First-principles data

| crystal | system | functional | remark | intensity-weighted mean harmonic frequency [cm⁻¹] |
|---|---|---|---|---|
| α-cristobalite SiO2(101) with 4.9 single silanols per nm² | band of the Si-O stretch of OH bonded to Si (mixed with the motion of the slab's own bonds; bend of OH bonded to Si; 6 modes per cell) at the reacting site after the step O-SiMe3* + WF6 → O-WF5* + SiMe3F (earlier: SiMe3(NMe2) binds at O-H and loses NMe2 as HNMe2), 1.6 nm² cell | DFT (PBEsol) | such values missed their lab check in r2SCAN+rVV10; the product may have lower forms | 957 |